Calculations on Ta2CrMn8Al (Cm) with DFT (r2SCAN) (remark: metallic, and in good metals electrons carry most of the heat) yield a B/G of 0.96, a longitudinal elastic wave velocity (v_l) of 4.79 km s⁻¹, a transverse speed of sound of 3.16 km s⁻¹, a mean sound velocity v_m of 3.46 km s⁻¹, a Debye temp. of 428 K and a minimum lattice thermal conductivity of 1.1 W/(m K).